Simulation summary

Compound & Case & Functional & Result \\
\hline
vapor-phase conversion of YCl$_{3}$ to Y((CH$_{3}$)$_{3}$CNH)Cl$_{2}$ by protonolysis with (CH$_{3}$)$_{3}$CNH$_{2}$ (byproduct HCl) & - & ωB97X-D3(BJ) & distance between the Y and Cl atoms of the reacting bond in the first reactant 2.43 angstrom; Mayer's bond order for the reacting yttrium-chlorine bond in the first-listed reactant 1.02; Hirshfeld atomic charge on yttrium in reactant 1 0.87 e; length of the reacting H–N bond in the second reactant 1.02 angstrom; H-N Mayer BO (reacting bond, reactant 2) 0.99 \\
gaseous YCl2(OtBu)⁻ & doublet, anion of: (tert-butoxo)dichloroyttrium & ωB97X-D3(BJ) & yttrium–chlorine distance (centre to ligand) 2.528 angstrom; Y–O distance 2.023 angstrom; θ_Cl-Y-Cl 112 deg; smallest Cl–Y–O bond angle 109 deg; max. bond angle Cl-Y-O 110 deg \\